Simulation summary

As measured, undoped InGaO3 (β-Ga2O3 type, C2/m) has a band gap of 3.3 eV (approximate). With WC, we obtain for germanium replacing gallium in InGaO3 (P6_3/mmc) (25% Ge) a calculated largest E_g near the Fermi energy of 0.444 eV and a calculated energy of the lowest unoccupied state relative to the highest occupied state of 0.000 eV.

Calculations on HfZrO4 (P-4m2) with DFT-PBE yield a calculated largest E_g near the Fermi energy of 4.304 eV and a calculated energy of the lowest unoccupied state relative to the highest occupied state of 4.304 eV.

In the lab, undoped WSe2 (P63/mmc) shows a band gap of 1.2 eV (indirect). Calculations on a neutral tungsten-on-selenium antisite defect in 2H-WSe2 (24-atom cell) with rev-vdW-DF2 yield a calculated largest E_g near the Fermi energy of 0.551 eV and a calculated energy of the lowest unoccupied state relative to the highest occupied state of 0.000 eV.

Calculations on iron replacing cobalt in H2CoO2 (C2/m) (1 in 10) with DFT-HSE06 yield a calculated largest E_g near the Fermi energy of 2.646 eV, a calculated energy of the lowest unoccupied state relative to the highest occupied state of 2.646 eV, a total spin magnetic moment of the cell of 1 μB and a maximum local spin moment of 3.511 μB.